According to DFT-LDA, BC8 Sn has a near-Fermi-level density of states (DOS, window half-width ≈ 0.4 eV) of 0.318 states/eV per atom. At the r2SCAN meta-GGA level, A15 Mo$_3$Os shows a near-Fermi-level density of states (DOS, window half-width ≈ 0.4 eV) of 0.919 states/eV per atom.